Crystal  Space group  Theory  Calculated direct band gap [eV]
MoSeTe  #186  PBE+D3(BJ)  1.300